[DFT (LDA)] tetragonal AuCoTi6 (I4/mmm, No. 139) (remark: doubtful: it includes the strain energy of another functional's geometry): formation energy per atom = -0.2 eV/atom